First-principles data

- C$_2$GePZr$_4$ in P$\bar{6}$m2: r2SCAN meta-GGA electronic DOS in a window of about ±0.2 eV centered on the Fermi energy 0.308 states/eV per atom